{"formula": "(0001) hexagonal cesium platinum sulfide CsPt3S4 surface", "sg": "P6/mmm, no. 191", "xc": "DFT-PBEsol", "surface energy γ [J m⁻²]": 0.04}
{"formula": "(001) tetragonal potassium nickel vanadium sulfide KNiVS4 surface", "sg": "P42/mnm, no. 136", "case": "NSP calculation", "xc": "r2SCAN+U+rVV10", "surface energy γ [J m⁻²]": 0.28}
{"formula": "tetragonal HfGa2Al intermetallic", "sg": "I-4m2, no. 119", "case": "(112)-oriented surface", "xc": "DFT-r2SCAN", "surface energy γ [J m⁻²]": 1.51}
{"formula": "Er4Mg7Ge6", "sg": "C2/m", "case": "(31-4) surface", "xc": "DFT-r2SCAN", "surface energy γ [J m⁻²]": 0.90}
{"formula": "(100) orthorhombic thallium gallium oxide TlGaO2 surface", "sg": "Ima2, no. 46", "xc": "DFT-r2SCAN", "surface energy γ [J m⁻²]": 0.84}
{"formula": "(10-10) 4H-SrMnO3 surface", "sg": "P63/mmc, no. 194", "xc": "DFT-r2SCAN", "surface energy γ [J m⁻²]": 1.09}
{"formula": "(10-16) 4H-GaSb surface", "xc": "DFT-r2SCAN", "surface energy γ [J m⁻²]": 0.60}
{"formula": "(001) orthorhombic LiIrPd3CdZn2 surface", "sg": "Cmme, no. 67", "xc": "DFT-r2SCAN", "surface energy γ [J m⁻²]": 1.28}
{"formula": "(0001) trigonal tantalum carbide Ta12C7 surface", "sg": "P31m, no. 157", "xc": "DFT-r2SCAN", "surface energy γ [J m⁻²]": 2.80}
{"formula": "(001) tetragonal Be4Sb2Te3 surface", "sg": "P-4m2, no. 115", "xc": "DFT-r2SCAN", "surface energy γ [J m⁻²]": 0.55}
{"formula": "PbZrO3", "sg": "Pbam", "case": "(120) surface", "xc": "DFT-r2SCAN", "surface energy γ [J m⁻²]": 0.84}
{"formula": "(11-23) rhombohedral Zn4InAsSe4 surface", "sg": "R3m, no. 160", "xc": "r2SCAN+rVV10", "surface energy γ [J m⁻²]": 0.62}